Q: What does PBEsol give for a neutral gallium-site vacancy (site 5 of 5) in orthorhombic InGa5As3Sb3 (Pmm2, No. 25) (24-atom host supercell, chemical potentials taken from the elemental phases)?
A: The defect formation enthalpy ΔHf is 3.03 eV.

Q: What does r2SCAN+D3(BJ)-ATM give for a neutral arsenic antisite on the phosphorus site (site 3 of 4) in monoclinic InGa5P4As2 (Cm, No. 8) (36-atom host supercell, chemical potentials taken from the elemental phases) (remark: doubtful: it includes the strain energy of another functional's geometry)?
A: The defect formation enthalpy ΔHf is 0.10 eV.

Q: What does PET-OMat-S+D3(BJ) (machine-learned potential) give for a neutral lithium interstitial in rhombohedral As2SSe2 (R-3m, No. 166) (35-atom host supercell, chemical potentials taken from the elemental phases)?
A: The defect formation enthalpy ΔHf is -1.33 eV.

Task: estimate the PBEsol result for a neutral N vacancy (next to 3 Mo and 3 Nb) in ZrNb2MoN4 (P3m1) (32-atom cell, from the pure elements).
Answer: defect formation enthalpy ΔHf 1.37 eV

Task: estimate the PET-OMat-S (machine-learned potential) result for a neutral boron interstitial in hexagonal Y6PdIn2 (P-62m, No. 189) (27-atom host supercell, chemical potentials taken from the elemental phases).
Answer: defect formation enthalpy ΔHf 0.28 eV

Task: estimate the PET-MAD-S 1.6 (machine-learned potential) result for a neutral tin-site vacancy in rhombohedral AuCu2Sn3 (R-3c, No. 167) (24-atom host supercell, chemical potentials taken from the elemental phases).
Answer: defect formation enthalpy ΔHf 1.39 eV

Task: estimate the vdW-DF-cx result for a neutral chromium antisite on the molybdenum site in orthorhombic V4MoCr3 (Pmmm, No. 47) (32-atom host supercell, chemical potentials taken from the elemental phases) (remark: doubtful: it includes the strain energy of another functional's geometry).
Answer: defect formation enthalpy ΔHf 0.09 eV

Q: What does mBEEF give for a neutral gold self-interstitial in monoclinic Ca3Au2Zn9 (C2/m, No. 12) (28-atom host supercell, chemical potentials taken from the elemental phases) (remark: doubtful: it includes the strain energy of another functional's geometry)?
A: The defect formation enthalpy ΔHf is 0.59 eV.

Q: What does AM05 give for a neutral carbon-site vacancy (next to 6 Nb) in trigonal VNbCSn (P-3m1, No. 164) (32-atom host supercell, chemical potentials taken from the elemental phases) (remark: doubtful: it includes the strain energy of another functional's geometry)?
A: The defect formation enthalpy ΔHf is 1.98 eV.

Task: estimate the r2SCAN+D3(BJ)-ATM result for a neutral In vacancy (site 6 of 6) in In6Al2P7Sb (R3m) (48-atom cell, from the pure elements).
Answer: defect formation enthalpy ΔHf 4.24 eV

Task: estimate the r2SCAN result for a neutral niobium antisite on the molybdenum site in trigonal Nb4MoCN4 (P3m1, No. 156) (40-atom host supercell, chemical potentials taken from the elemental phases).
Answer: defect formation enthalpy ΔHf -0.95 eV

Task: estimate the r2SCAN result for a neutral bismuth antisite on the copper site (6-fold site) in cubic Cu7BiO12 (Im-3, No. 204) (40-atom host supercell, chemical potentials taken from the elemental phases).
Answer: defect formation enthalpy ΔHf -0.69 eV

Task: estimate the r2SCAN result for a neutral zirconium antisite on the yttrium site in tetragonal Y2ZrInO (P4/mmm, No. 123) (30-atom host supercell, chemical potentials taken from the elemental phases).
Answer: defect formation enthalpy ΔHf 0.55 eV

Task: estimate the SCAN+rVV10 result for a neutral manganese antisite on the palladium site (site 3 of 3) in orthorhombic MnPd5 (Amm2, No. 38) (Pd-rich environment, 36 atoms per supercell) (remark: doubtful: it includes the strain energy of another functional's geometry).
Answer: defect formation enthalpy ΔHf 0.17 eV

Task: estimate the HSE06 result for a neutral oxygen interstitial in tetragonal MgScNi (P4/mmm, No. 123) (24-atom host supercell, chemical potentials taken from the elemental phases) (remark: doubtful: it includes the strain energy of another functional's geometry).
Answer: defect formation enthalpy ΔHf -4.18 eV

Task: estimate the MACE-MPA-0 (machine-learned potential) result for a neutral Zr vacancy (site 2 of 3) in YZr5N6 (C2/m) (36-atom cell, from the pure elements).
Answer: defect formation enthalpy ΔHf 2.91 eV